We ran r2SCAN meta-GGA on a neutral missing Sn atom (VSn) in SnGeO$_4$ in Pmn2$_1$ (periodic cell with 24 atoms) and found that its net magnetic moment of the simulation cell (spin only) is 4 μB and its largest single-site spin moment (m$_{max}$) is 0.647 μB.
When the MoRu(110) surface in Pm-3m (film 13.2 angstroms in thickness) is calculated with DFT (PBEsol) (remark: doubtful: the cells may differ in a second way, such as a distortion that only some of them made, so their differences needn't come from the stated change), the electronic density of states near the Fermi level (within about 0.2 eV) is 1.255 states/eV per atom.
When a Sb atom occupying a Se lattice site (SbSe) in Al$_2$SeS in P-6m2 ((0001)-oriented, in-plane biaxial strain of -2.25%, 1 of 8 sites doped) is calculated with PBEsol0, the calculated HOMO-LUMO gap is 0.000 eV.
We ran PBE+D3(BJ) on a 2D sheet of In$_4$Ga$_2$Se$_5$S in Cm (2-layer slab) (remark: doubtful) and found that its ionization potential is 5.58 eV.